Computed values

When Sc3Co6ZnIn2 in C2/m is calculated with AM05, the density of electronic states g(E) within roughly 0.4 eV on either side of the Fermi level is 0.839 states/eV per atom.
When the Mg-Ru-Ir-Ga compound MgRuIrGa in F-43m, no. 216 is calculated with PBEsol, the density of electronic states g(E) within roughly 0.2 eV on either side of the Fermi level is 0.857 states/eV per atom, the mean carrier speed at the Fermi energy is 4.953 10⁵ m/s, the arithmetic mean of the Voigt and Reuss shear moduli is 86.24 GPa, the Young's modulus E in the Hill approximation is 225.3 GPa, the single-crystal elastic constant C11 is 265.3 GPa and the single-crystal elastic constant C12 is 157.8 GPa.
We ran HISS on cesium sodium niobium selenide (Cs2NaNbSe4) in I-42m, no. 121 and found that its calculated lowest direct bandgap is 2.977 eV and its hole effective mass mh* harmonically averaged over directions is 1.294 m_e.
We ran PBEsol on molybdenum ruthenium iridium oxide (MoRuIrO6) in P3m1, no. 156 (-1% (0001) biaxial strain) and found that its lowest zone-center optical phonon frequency (negative if imaginary) is 150.2 1/cm.